{"formula": "Co(10-10)", "sg": "P63/mmc, No. 194", "case": "unreconstructed, terrace ending in a close pair of planes", "expt.": "Co (Fm-3m): mean surface energy = 1.95 J/m² (solid at melting point)", "xc": "r2SCAN+rVV10 on rescaled PBEsol geometries", "remark": "not checked against measurements", "surface energy σ [J m⁻²]": 2.68}
{"formula": "vacuum-separated Hf0.5Zr0.5O2 (112) slab containing 7 cation planes and constructed from the tetragonal structure (space group P42/nmc)", "case": "indexed on a 3.6 × 3.6 × 5.2 Å cell, Hf and Zr in alternate planes, bare", "xc": "one-shot HSE06 on r2SCAN+rVV10 orbitals and geometries", "remark": "not checked against measurements; it may have no barrier to the lower form; only metastable", "surface energy σ (mean of both faces) [J m⁻²]": 1.50}